Relaxed structures from a DFT study of the asymmetric 12.7° tilt grain boundary about [110], (-6 6 7)/(-7 7 5) in CsCl-type NiAl

They can include metastable forms and reference structures, such as a clean host or a free molecule. Learned potentials proposed many of the starting structures, and made any amorphous part.

A form of the boundary (264 Al and 264 Ni atoms), relaxed in r2SCAN:
528
Lattice="4.05 0 -0.0013 2.025 22.3665 0.0046 0.0212 3.1836 68.9754" pbc="T T T"
Ni 0 0 0
Ni 2.025 3.506 0.198
Al 2.025 12.946 0.159
Ni 4.05 7.018 0.456
Al 4.05 16.461 0.46
Al 2.025 19.967 0.695
Ni 2.025 10.538 0.766
Al 2.025 1.109 0.886
Al 4.05 4.619 1.104
Ni 4.05 14.061 1.089
Al 2.025 8.131 1.382
Ni 2.025 17.573 1.377
Ni 4.05 21.076 1.586
Al 4.05 11.655 1.693
Ni 4.05 2.216 1.778
Ni 2.025 5.729 2.014
Al 2.025 15.176 2.02
Ni 4.051 9.247 2.304
Al 4.05 18.681 2.278
Al 2.025 22.184 2.472
Ni 2.026 12.771 2.62
Al 2.025 3.33 2.669
Al 4.051 6.842 2.931
Ni 4.05 16.292 2.945
Al 2.026 10.362 3.226
Ni 2.026 19.791 3.176
Ni 2.026 0.927 3.352
Ni 4.05 4.437 3.573
Al 4.051 13.891 3.559
Ni 2.026 7.956 3.85
Al 2.026 17.397 3.861
Ni 4.051 11.477 4.148
Al 4.051 20.895 4.063
Al 4.051 2.037 4.241
Al 2.026 5.554 4.486
Ni 2.026 15.008 4.508
Al 4.051 9.07 4.767
Ni 4.051 18.509 4.769
Ni 2.026 22.007 4.943
Ni 2.026 3.147 5.128
Al 2.026 12.602 5.077
Ni 4.051 6.667 5.402
Al 4.051 16.116 5.438
Ni 2.026 10.186 5.682
Al 2.026 19.608 5.661
Al 2.026 0.743 5.82
Al 4.051 4.267 6.034
Ni 4.051 13.715 6.032
Al 2.026 7.783 6.315
Ni 2.026 17.225 6.362
Ni 4.051 20.711 6.549
Al 4.051 11.307 6.601
Ni 4.051 1.856 6.695
Ni 2.026 5.381 6.956
Al 2.026 14.84 6.995
Ni 4.051 8.906 7.232
Al 4.051 18.324 7.269
Al 2.026 21.814 7.417
Ni 2.026 12.422 7.518
Al 2.026 2.974 7.578
Al 4.052 6.497 7.874
Ni 4.05 15.953 7.958
Al 2.027 10.013 8.14
Ni 2.026 19.425 8.163
Ni 2.026 0.553 8.274
Ni 4.051 4.085 8.482
Al 4.051 13.556 8.488
Ni 2.027 7.619 8.779
Al 2.026 17.049 8.888
Ni 4.052 11.129 9.039
Al 4.051 20.526 9.037
Al 4.051 1.673 9.138
Al 2.026 5.216 9.431
Ni 2.026 14.677 9.512
Al 4.052 8.722 9.698
Ni 4.05 18.157 9.793
Al 2.027 12.248 9.948
Ni 2.026 21.639 9.896
Ni 2.026 2.784 9.995
Ni 4.051 6.338 10.35
Al 4.051 15.779 10.498
Ni 2.027 9.825 10.594
Al 2.026 19.244 10.68
Al 4.051 22.746 10.733
Al 4.051 3.946 10.904
Ni 4.052 13.347 10.912
Al 2.027 7.448 11.243
Al 4.052 10.933 11.487
Ni 2.026 16.887 11.461
Ni 4.051 20.362 11.542
Ni 4.051 1.513 11.559
Ni 2.026 5.095 11.953
Al 2.026 14.518 12.013
Ni 4.052 8.547 12.202
Ni 2.028 12.053 12.322
Al 2.026 2.647 12.395
Al 4.05 17.965 12.36
Al 2.025 21.465 12.371
Al 4.051 6.181 12.867
Al 2.028 9.663 13.059
Ni 4.051 15.625 13.173
Ni 2.025 19.084 13.21
Ni 4.051 22.602 13.18
Ni 4.051 3.751 13.266
Al 4.052 13.203 13.305
Ni 2.027 7.338 13.709
Ni 4.054 10.763 13.903
Al 4.051 1.355 13.983
Al 2.025 16.706 14.084
Al 4.05 20.203 14.051
Al 2.025 4.987 14.432
Ni 2.028 14.31 14.531
Ni 2.026 2.511 14.742
Al 4.051 8.42 14.708
Al 2.03 11.835 14.68
Ni 2.025 21.36 14.847
Ni 4.05 17.798 14.985
Al 4.051 3.671 15.588
Ni 2.026 9.5 15.565
Ni 4.056 12.906 15.563
Al 4.05 22.55 15.63
Al 2.025 19.025 15.754
Al 4.051 15.332 15.917
Al 2.027 7.198 16.162
Ni 4.053 5.987 16.33
Ni 4.05 1.39 16.404
Ni 4.049 10.676 16.486
Ni 4.05 20.226 16.546
Ni 2.025 16.691 16.724
Al 2.025 2.592 17.114
Al 2.024 11.979 17.15
Al 2.025 21.481 17.316
Al 4.051 8.479 17.491
Al 4.05 17.947 17.509
Ni 4.05 3.834 17.862
Ni 4.048 13.26 17.865
Al 2.024 5.174 17.99
Al 2.023 14.562 18.056
Ni 4.05 22.713 18.079
Ni 2.025 9.753 18.183
Ni 2.025 19.226 18.275
Ni 4.048 15.774 18.649
Al 4.05 1.63 18.803
Ni 4.048 6.329 18.828
Al 4.05 11.053 18.86
Al 4.05 20.489 19.04
Ni 2.025 3.005 19.449
Al 2.024 7.621 19.372
Al 2.024 17.03 19.367
Ni 2.025 12.408 19.509
Ni 2.025 21.778 19.785
Ni 4.05 8.865 19.944
Ni 4.049 18.274 20.038
Al 4.05 4.227 20.137
Al 4.05 13.669 20.147
Al 4.05 23.094 20.493
Ni 2.025 5.506 20.575
Al 2.025 10.169 20.635
Ni 2.024 14.913 20.679
Al 2.024 19.56 20.793
Ni 4.05 2.017 21.184
Al 4.05 6.751 21.245
Ni 4.05 11.462 21.272
Al 4.049 16.163 21.268
Ni 4.05 20.867 21.509
Al 2.024 3.298 21.848
Ni 2.024 8.008 21.857
Al 2.025 12.731 21.933
Ni 2.024 17.394 21.921
Al 2.024 22.149 22.226
Ni 4.049 4.578 22.499
Al 4.049 9.278 22.454
Ni 4.049 14.013 22.567
Al 4.049 18.668 22.591
Ni 2.024 1.071 22.927
Al 2.024 5.84 23.054
Ni 2.024 10.541 23.099
Al 2.024 15.261 23.157
Ni 2.024 19.937 23.275
Al 4.049 2.359 23.597
Ni 4.049 7.102 23.695
Al 4.049 11.814 23.734
Ni 4.049 16.509 23.789
Al 4.049 21.22 23.981
Ni 2.024 3.647 24.26
Al 2.024 8.375 24.301
Ni 2.024 13.089 24.373
Al 2.024 17.774 24.433
Ni 2.024 22.509 24.677
Al 4.049 4.923 24.895
Ni 4.049 9.635 24.928
Al 4.049 14.348 25.014
Ni 4.049 19.029 25.089
Al 2.024 1.433 25.354
Ni 2.024 6.202 25.503
Al 2.024 10.908 25.56
Ni 2.024 15.609 25.635
Al 2.024 20.31 25.768
Ni 4.049 2.722 26.024
Al 4.049 7.465 26.137
Ni 4.049 12.171 26.194
Al 4.049 16.873 26.275
Ni 4.049 21.597 26.44
Al 2.024 4.004 26.679
Ni 2.024 8.733 26.754
Al 2.024 13.437 26.835
Ni 2.024 18.133 26.919
Al 2.024 22.877 27.127
Ni 4.049 5.282 27.32
Al 4.049 9.996 27.39
Ni 4.049 14.703 27.473
Al 4.049 19.41 27.575
Ni 2.024 1.801 27.793
Al 2.024 6.549 27.95
Ni 2.024 11.259 28.021
Al 2.024 15.967 28.106
Ni 2.024 20.683 28.236
Al 4.049 3.076 28.459
Ni 4.049 7.816 28.584
Al 4.049 12.525 28.657
Ni 4.049 17.233 28.746
Al 4.049 21.961 28.908
Ni 2.024 4.354 29.116
Al 2.024 9.083 29.213
Ni 2.024 13.791 29.296
Al 2.024 18.504 29.392
Ni 2.024 23.24 29.579
Al 4.049 5.629 29.757
Ni 4.049 10.347 29.848
Al 4.049 15.059 29.932
Ni 4.049 19.77 30.047
Al 2.024 2.153 30.242
Ni 2.024 6.9 30.4
Al 2.024 11.615 30.481
Ni 2.024 16.325 30.57
Al 2.024 21.048 30.703
Ni 4.049 3.435 30.904
Al 4.049 8.17 31.033
Ni 4.049 12.882 31.116
Al 4.049 17.594 31.212
Ni 4.049 22.324 31.369
Al 2.024 4.711 31.558
Ni 2.024 9.439 31.67
Al 2.024 14.149 31.754
Ni 2.024 18.863 31.856
Al 2.024 23.605 32.033
Ni 4.049 5.988 32.204
Al 4.049 10.705 32.305
Ni 4.049 15.416 32.393
Al 4.049 20.137 32.509
Ni 2.024 2.52 32.693
Al 2.024 7.256 32.849
Ni 2.025 11.972 32.94
Al 2.025 16.685 33.03
Ni 2.025 21.413 33.162
Al 4.049 3.794 33.355
Ni 4.049 8.527 33.488
Al 4.05 13.238 33.576
Ni 4.05 17.954 33.67
Al 4.05 22.69 33.826
Ni 2.024 5.071 34.01
Al 2.025 9.793 34.125
Ni 2.025 14.506 34.211
Al 2.025 19.225 34.317
Ni 4.05 1.6 34.486
Al 4.05 6.341 34.658
Ni 4.05 11.06 34.763
Al 4.05 15.773 34.849
Ni 4.05 20.495 34.965
Al 2.025 2.877 35.149
Ni 2.025 7.612 35.305
Al 2.025 12.328 35.398
Ni 2.025 17.039 35.487
Al 2.025 21.772 35.62
Ni 4.05 4.153 35.813
Al 4.05 8.881 35.944
Ni 4.05 13.594 36.035
Al 4.05 18.31 36.126
Ni 4.05 23.046 36.282
Al 2.025 5.429 36.465
Ni 2.025 10.15 36.582
Al 2.025 14.861 36.67
Ni 2.025 19.578 36.77
Al 4.05 1.961 36.942
Ni 4.05 6.704 37.118
Al 4.05 11.417 37.22
Ni 4.05 16.128 37.305
Al 4.05 20.855 37.416
Ni 2.025 3.242 37.606
Al 2.025 7.972 37.763
Ni 2.025 12.684 37.858
Al 2.025 17.396 37.942
Ni 2.025 22.132 38.071
Al 4.05 4.518 38.271
Ni 4.05 9.241 38.405
Al 4.05 13.951 38.494
Ni 4.05 18.666 38.574
Al 4.05 23.413 38.732
Ni 2.025 5.796 38.928
Al 2.025 10.507 39.042
Ni 2.025 15.219 39.126
Al 2.025 19.937 39.218
Ni 4.05 2.326 39.396
Al 4.05 7.063 39.583
Ni 4.05 11.775 39.679
Al 4.05 16.484 39.762
Ni 4.05 21.212 39.858
Al 2.025 3.605 40.066
Ni 2.025 8.333 40.228
Al 2.025 13.041 40.318
Ni 2.025 17.75 40.391
Al 2.025 22.49 40.516
Ni 4.05 4.883 40.738
Al 4.05 9.599 40.868
Ni 4.05 14.307 40.954
Al 4.05 19.017 41.025
Ni 4.05 23.766 41.182
Al 2.025 6.156 41.4
Ni 2.025 10.863 41.501
Al 2.025 15.571 41.585
Ni 2.025 20.284 41.655
Al 4.05 2.689 41.848
Ni 4.05 7.433 42.055
Al 4.05 12.129 42.139
Ni 4.05 16.833 42.221
Al 4.05 21.563 42.296
Ni 2.025 3.969 42.534
Al 2.025 8.693 42.7
Ni 2.025 13.396 42.78
Al 2.025 18.102 42.838
Ni 2.025 22.844 42.951
Al 4.05 5.256 43.207
Ni 4.05 9.957 43.339
Al 4.05 14.659 43.415
Ni 4.05 19.364 43.472
Al 4.05 24.133 43.62
Ni 2.025 6.537 43.886
Al 2.025 11.218 43.961
Ni 2.025 15.932 44.046
Al 2.025 20.644 44.08
Ni 4.05 3.057 44.298
Al 4.05 7.792 44.541
Ni 4.05 12.477 44.602
Al 4.05 17.191 44.674
Ni 4.051 21.919 44.714
Al 2.025 4.347 44.994
Ni 2.025 9.058 45.186
Al 2.025 13.752 45.241
Ni 2.025 18.464 45.279
Al 2.025 23.208 45.378
Ni 4.05 5.629 45.699
Al 4.05 10.306 45.817
Ni 4.05 15.025 45.876
Al 4.05 19.726 45.92
Ni 2.025 2.128 46.043
Al 2.025 6.899 46.383
Ni 2.025 11.553 46.408
Al 2.025 16.288 46.521
Ni 2.025 20.988 46.475
Al 4.05 3.417 46.749
Al 4.05 12.836 47.042
Ni 4.05 8.172 47.054
Ni 4.05 17.559 47.118
Al 4.05 22.268 47.127
Ni 2.025 4.7 47.466
Al 2.025 9.403 47.706
Ni 2.024 14.104 47.703
Al 2.025 18.815 47.73
Ni 2.025 23.549 47.791
Al 4.05 6.007 48.182
Ni 4.05 10.654 48.296
Al 4.05 15.398 48.34
Ni 4.049 20.06 48.4
Al 2.025 2.472 48.482
Al 2.025 11.898 48.828
Al 2.024 21.339 48.837
Ni 2.025 7.292 48.937
Ni 2.025 16.701 49.031
Ni 4.05 3.788 49.19
Ni 4.049 13.159 49.465
Ni 4.049 22.561 49.526
Al 4.05 8.536 49.607
Al 4.05 17.945 49.603
Al 2.025 5.077 49.935
Al 2.025 14.514 50.114
Ni 2.026 19.237 50.147
Al 2.024 23.936 50.172
Ni 2.026 9.792 50.326
Ni 4.05 6.341 50.699
Ni 4.049 15.813 50.792
Ni 2.025 2.854 50.895
Al 4.051 11.004 50.919
Al 4.05 20.392 50.985
Ni 2.026 12.306 51.11
Ni 2.025 21.732 51.113
Al 2.025 7.62 51.466
Al 2.023 17.087 51.484
Al 4.049 4.085 51.658
Al 4.05 13.588 51.825
Al 4.049 22.974 51.861
Ni 4.049 8.875 52.251
Ni 2.024 5.341 52.429
Ni 2.025 14.891 52.488
Ni 2.022 19.579 52.645
Ni 2.024 24.176 52.571
Al 4.047 18.368 52.813
Al 2.023 10.234 53.057
Al 4.049 6.542 53.221
Al 2.024 3.016 53.345
Ni 2.019 12.66 53.411
Ni 4.049 16.067 53.41
Al 2.024 21.895 53.386
Ni 2.024 7.769 53.99
Ni 4.049 4.207 54.128
Ni 4.048 23.055 54.233
Al 4.045 13.731 54.294
Al 2.023 17.146 54.266
Ni 4.046 11.256 54.444
Al 4.049 20.579 54.543
Al 2.024 5.363 54.924
Al 4.049 8.861 54.891
Al 2.024 24.211 54.991
Ni 2.02 14.803 55.072
Ni 4.047 18.228 55.266
Al 2.022 12.364 55.669
Ni 2.023 21.815 55.708
Ni 2.024 2.965 55.794
Ni 4.049 6.482 55.765
Ni 2.023 9.941 55.802
Al 4.047 15.903 55.916
Al 2.023 19.385 56.108
Al 4.049 4.101 56.604
Al 2.024 7.601 56.615
Al 4.048 22.919 56.58
Ni 4.046 13.513 56.653
Ni 2.022 17.02 56.773
Al 4.048 11.048 56.961
Ni 4.049 20.471 57.021
Ni 2.024 5.204 57.432
Ni 2.023 24.053 57.416
Ni 4.049 8.68 57.514
Al 2.022 14.633 57.488
Al 4.048 18.118 57.731
Ni 2.022 12.219 58.062
Al 2.024 21.62 58.07
Al 2.023 2.821 58.242
Al 4.049 6.322 58.294
Ni 4.047 15.741 58.381
Al 2.024 9.788 58.477
Ni 2.023 19.229 58.624
Al 4.048 13.318 59.026
Ni 4.048 22.782 58.98
Ni 4.048 3.927 59.079
Ni 2.024 7.409 59.182
Al 2.022 16.844 59.277
Ni 4.049 10.889 59.463
Al 4.048 20.351 59.544
Al 2.023 23.893 59.837
Al 2.024 5.041 59.938
Ni 2.023 14.437 59.936
Al 4.049 8.517 60.087
Ni 4.048 17.947 60.196
Al 2.023 12.01 60.487
Ni 2.023 21.481 60.493
Ni 4.048 25.013 60.7
Ni 4.049 6.142 60.811
Al 4.048 15.553 60.835
Ni 2.024 9.613 61.017
Al 2.023 19.069 61.1
Al 4.048 22.592 61.397
Ni 4.048 13.144 61.457
Al 4.048 3.753 61.558
Al 2.024 7.243 61.706
Ni 2.023 16.661 61.742
Al 4.049 10.727 61.98
Ni 4.048 20.185 62.019
Ni 2.023 23.711 62.28
Ni 2.023 4.855 62.426
Al 2.023 14.259 62.374
Ni 4.049 8.341 62.613
Al 4.048 17.784 62.659
Ni 2.024 11.851 62.942
Al 2.023 21.299 62.94
Al 4.048 24.824 63.155
Al 4.048 5.958 63.313
Ni 4.048 15.38 63.292
Al 2.024 9.45 63.537
Ni 2.023 18.9 63.572
Ni 4.048 22.419 63.846
Al 4.049 12.964 63.898
Ni 4.048 3.56 64.031
Ni 2.023 7.058 64.206
Al 2.023 16.497 64.207
Ni 4.049 10.558 64.467
Al 4.048 20.012 64.489
Al 2.024 23.529 64.734
Ni 2.023 14.09 64.826
Al 2.024 4.671 64.911
Al 4.049 8.169 65.114
Ni 4.049 17.61 65.124
Al 2.024 11.675 65.415
Ni 2.024 21.129 65.401
Ni 4.049 24.64 65.622
Al 4.049 15.204 65.749
Ni 4.049 5.775 65.799
Ni 2.024 9.274 66.03
Al 2.024 18.725 66.044
Al 4.049 22.236 66.306
Ni 4.049 12.795 66.355
Al 4.049 3.383 66.503
Al 2.024 6.885 66.696
Ni 2.024 16.319 66.671
Al 4.049 10.39 66.954
Ni 4.049 19.837 66.961
Ni 2.024 23.35 67.197
Al 2.024 13.911 67.281
Ni 2.024 4.49 67.388
Ni 4.049 7.993 67.598
Al 4.049 17.436 67.592
Ni 2.024 11.505 67.886
Al 2.024 20.948 67.871
Al 4.049 24.457 68.089
Ni 4.049 15.028 68.209
Al 4.049 5.599 68.28
Al 2.024 9.105 68.514
Ni 2.024 18.549 68.519
Al 4.049 12.62 68.816
Ni 4.049 22.06 68.777
